Relaxed structures from a DFT study of Si on La's site next to Sr on La's site in La2O3 (P-3m1)

They can include metastable forms, forms that only their symmetry keeps from distorting, and reference structures, such as a clean host or a free molecule. Many lattices were held, and may come from another functional. Learned potentials proposed many of the starting structures, and made any amorphous part.

A supercell with the defect (26 La, 42 O, 1 Si and 1 Sr atoms, charge -2), relaxed in r2SCAN:
70
Lattice="9.8381 -3.408 0 1.9676 -10.224 -6.127 -1.9676 10.224 -6.127" pbc="T T T"
La 5.975 -1.152 -10.77
La 1.881 -1.069 -10.762
La 7.814 -4.6 -10.723
O 3.903 -2.171 -10.179
O 9.855 -5.697 -10.051
O 7.916 -2.268 -10.121
O 5.857 1.137 -10.133
O 1.943 1.165 -9.991
O 3.917 -4.46 -8.372
O 5.943 -1.159 -8.388
O 9.888 -7.968 -8.306
O 7.804 -4.591 -8.33
O 1.955 -1.097 -8.253
O 3.916 2.248 -8.267
O 7.832 2.322 -8.29
O -0.014 2.277 -8.246
La 2.048 -5.706 -7.684
La 7.875 -2.356 -7.677
La 3.955 -2.237 -7.696
La 5.901 1.111 -7.665
La 3.899 4.529 -7.653
La 7.993 -9.144 -7.63
Sr 5.794 -5.817 -7.632
La 9.796 -5.665 -7.64
La 0.01 4.566 -7.641
La 1.923 1.173 -7.548
O 6.039 -10.289 -6.324
O 9.626 -3.568 -6.252
O 1.957 3.64 -6.302
O -0.029 6.979 -6.252
O 4.175 -0.104 -6.176
O 9.864 -10.2 -6.114
O 7.905 -6.907 -6.116
O 7.821 0.023 -6.086
O 5.905 3.365 -6.097
O 7.537 6.511 -6.064
O 3.896 6.765 -6.095
O 3.758 -6.44 -5.961
O 1.975 -3.32 -6.049
O 5.866 -3.301 -6.038
O 1.929 1.155 -4.84
La 2.045 -7.915 -4.709
La 7.851 -4.574 -4.663
La 3.913 -4.501 -4.651
La 2.002 -1.124 -4.666
La 5.833 -7.935 -4.643
La 9.835 -7.922 -4.589
La 5.933 -1.166 -4.633
La 3.952 2.2 -4.636
La -0.058 2.32 -4.629
La 7.852 2.284 -4.63
La 2.007 5.707 -4.634
O 0.016 4.611 -4.079
O 5.891 -5.726 -3.979
O 7.904 -2.34 -3.999
O 3.848 4.373 -3.976
O 1.903 -5.684 -3.899
O 9.932 -5.606 -3.893
O 3.909 -2.178 -3.879
O 5.922 1.156 -3.89
O -0.099 2.364 -2.308
O 7.852 -4.592 -2.238
O 3.936 -4.502 -2.222
O 6.014 -1.192 -2.149
O 2.202 -0.64 -2.055
O 3.668 1.755 -2.099
La 9.86 -5.594 -1.481
La 4.011 -2.285 -1.51
La 8.012 -2.33 -1.545
Si 2.723 0.712 -1.127

A supercell with the defect (26 La, 42 O, 1 Si and 1 Sr atoms, charge -2), relaxed in HSE06:
70
Lattice="9.8381 -3.408 0 1.9676 -10.224 -6.127 -1.9676 10.224 -6.127" pbc="T T T"
La 5.979 -1.158 -10.757
La 7.812 -4.609 -10.725
La 1.877 -1.072 -10.75
O 3.898 -2.164 -10.172
O 9.858 -5.697 -10.05
O 7.917 -2.275 -10.12
O 5.85 1.131 -10.118
O 1.935 1.171 -9.999
O 3.91 -4.451 -8.372
O 5.947 -1.165 -8.388
O 9.887 -7.967 -8.305
O 7.801 -4.597 -8.345
O 1.954 -1.087 -8.251
O 3.911 2.246 -8.262
O 7.819 2.32 -8.283
O -0.018 2.283 -8.238
La 2.046 -5.704 -7.696
La 7.875 -2.371 -7.688
La 3.954 -2.228 -7.703
La 5.897 1.103 -7.661
La 3.878 4.532 -7.667
La 8.006 -9.162 -7.633
Sr 5.786 -5.807 -7.635
La 9.792 -5.662 -7.646
La 1.916 1.18 -7.558
La 0.012 4.579 -7.644
O 6.068 -10.298 -6.333
O 9.597 -3.592 -6.266
O 1.947 3.681 -6.324
O -0.028 7.002 -6.272
O 4.203 -0.111 -6.177
O 9.853 -10.199 -6.099
O 7.929 -6.907 -6.093
O 7.823 0.027 -6.067
O 5.895 3.344 -6.07
O 7.516 6.482 -6.085
O 3.88 6.753 -6.084
O 3.703 -6.419 -5.968
O 1.975 -3.292 -6.033
O 5.866 -3.295 -6.036
O 1.927 1.161 -4.889
La 2.034 -7.887 -4.684
La 7.852 -4.578 -4.653
La 3.904 -4.496 -4.654
La 2.006 -1.125 -4.659
La 5.841 -7.945 -4.618
La 9.823 -7.913 -4.571
La 5.937 -1.175 -4.633
La 3.961 2.192 -4.621
La -0.067 2.33 -4.628
La 7.844 2.278 -4.614
La 2.013 5.707 -4.625
O 0.018 4.618 -4.086
O 5.879 -5.737 -3.992
O 7.913 -2.348 -4.005
O 3.84 4.362 -3.975
O 1.894 -5.672 -3.885
O 9.939 -5.598 -3.877
O 3.91 -2.174 -3.885
O 5.926 1.148 -3.882
O -0.127 2.38 -2.326
O 7.837 -4.6 -2.243
O 3.935 -4.495 -2.242
O 6.026 -1.206 -2.155
O 2.23 -0.636 -2.062
O 3.692 1.745 -2.099
La 8.017 -2.34 -1.562
La 9.855 -5.598 -1.479
La 4.015 -2.283 -1.525
Si 2.754 0.703 -1.124

A supercell with the defect (26 La, 42 O, 1 Si and 1 Sr atoms, charge -2), relaxed in PBEsol:
70
Lattice="9.8381 -3.408 0 1.9676 -10.224 -6.127 -1.9676 10.224 -6.127" pbc="T T T"
La 5.975 -1.158 -10.758
La 7.814 -4.616 -10.733
La 1.873 -1.072 -10.75
O 3.897 -2.168 -10.165
O 7.914 -2.282 -10.125
O 5.853 1.13 -10.11
O 9.856 -5.7 -10.046
O 1.933 1.174 -10.007
O 7.801 -4.603 -8.353
O 3.914 -4.451 -8.371
O 5.947 -1.166 -8.391
O 9.883 -7.965 -8.303
O 1.95 -1.082 -8.26
O 3.911 2.246 -8.269
O -0.025 2.291 -8.26
O 7.816 2.323 -8.285
La 2.042 -5.699 -7.692
La 7.876 -2.375 -7.692
La 3.951 -2.225 -7.702
La 5.896 1.1 -7.66
La 3.874 4.533 -7.663
La 8.003 -9.167 -7.63
Sr 5.788 -5.812 -7.649
La 9.793 -5.657 -7.644
La 1.907 1.188 -7.563
La 0.014 4.588 -7.641
O 6.068 -10.302 -6.322
O 9.591 -3.578 -6.286
O 1.939 3.672 -6.344
O -0.023 6.995 -6.274
O 4.211 -0.116 -6.178
O 9.857 -10.189 -6.087
O 7.928 -6.9 -6.072
O 7.826 0.022 -6.054
O 7.533 6.464 -6.086
O 3.877 6.748 -6.085
O 3.695 -6.425 -5.962
O 1.989 -3.28 -6.039
O 5.88 -3.296 -6.027
O 5.887 3.32 -6.048
O 1.928 1.16 -4.901
La 2.024 -7.87 -4.673
La 7.85 -4.582 -4.653
La 3.907 -4.493 -4.654
La 2.015 -1.13 -4.667
La 5.847 -7.942 -4.613
La 9.817 -7.911 -4.574
La 5.946 -1.18 -4.634
La 3.973 2.187 -4.634
La -0.07 2.331 -4.629
La 7.84 2.273 -4.613
La 2.011 5.712 -4.626
O 0.02 4.617 -4.075
O 5.877 -5.732 -3.982
O 7.918 -2.354 -3.989
O 3.836 4.364 -3.984
O 1.897 -5.655 -3.882
O 9.94 -5.597 -3.887
O 3.919 -2.176 -3.883
O 5.928 1.136 -3.876
O -0.132 2.382 -2.32
O 7.842 -4.608 -2.238
O 3.936 -4.493 -2.241
O 6.029 -1.206 -2.151
O 2.22 -0.652 -2.074
O 3.703 1.761 -2.106
La 8.016 -2.346 -1.558
La 9.871 -5.597 -1.487
La 4.014 -2.282 -1.52
Si 2.743 0.709 -1.127

A supercell with the defect (26 La, 42 O, 1 Si and 1 Sr atoms, charge -2), relaxed in RPBE:
70
Lattice="9.8381 -3.408 0 1.9676 -10.224 -6.127 -1.9676 10.224 -6.127" pbc="T T T"
La 5.982 -1.159 -10.77
La 1.887 -1.072 -10.765
La 7.819 -4.6 -10.728
O 3.905 -2.171 -10.174
O 9.859 -5.701 -10.055
O 7.926 -2.27 -10.124
O 5.862 1.133 -10.136
O 1.95 1.162 -10
O 3.913 -4.458 -8.365
O 5.951 -1.164 -8.385
O 9.884 -7.973 -8.302
O 7.807 -4.593 -8.334
O 3.921 2.25 -8.268
O 7.836 2.322 -8.287
O 1.957 -1.097 -8.248
O -0.007 2.275 -8.237
La 2.046 -5.712 -7.686
La 7.883 -2.36 -7.678
La 3.958 -2.236 -7.694
La 5.905 1.108 -7.664
La 3.896 4.534 -7.654
La 7.982 -9.145 -7.626
Sr 5.795 -5.818 -7.627
La 9.796 -5.668 -7.641
La 1.931 1.173 -7.553
La 0.013 4.566 -7.642
O 6.037 -10.292 -6.308
O 1.962 3.648 -6.304
O -0.023 6.988 -6.257
O 9.622 -3.579 -6.249
O 4.184 -0.103 -6.184
O 9.87 -10.21 -6.123
O 7.901 -6.906 -6.114
O 7.819 0.028 -6.082
O 5.905 3.361 -6.089
O 7.552 6.523 -6.067
O 3.895 6.765 -6.087
O 3.755 -6.455 -5.966
O 1.969 -3.326 -6.043
O 5.868 -3.305 -6.035
O 1.931 1.155 -4.834
La 2.053 -7.919 -4.723
La 7.851 -4.574 -4.662
La 3.91 -4.502 -4.656
La 1.995 -1.128 -4.67
La 5.842 -7.938 -4.645
La 9.839 -7.923 -4.591
La 5.933 -1.168 -4.637
La 3.954 2.206 -4.637
La -0.054 2.32 -4.625
La 7.847 2.279 -4.63
La 2.01 5.71 -4.632
O 0.016 4.609 -4.078
O 5.89 -5.726 -3.985
O 7.909 -2.336 -3.998
O 3.849 4.377 -3.977
O 1.903 -5.689 -3.902
O 9.929 -5.609 -3.892
O 3.904 -2.175 -3.886
O 5.915 1.155 -3.886
O -0.066 2.346 -2.299
O 7.85 -4.591 -2.232
O 3.935 -4.496 -2.227
O 6.014 -1.194 -2.149
O 2.177 -0.637 -2.064
O 3.655 1.783 -2.094
La 9.865 -5.592 -1.481
La 4.001 -2.275 -1.514
La 8.019 -2.325 -1.546
Si 2.693 0.73 -1.119
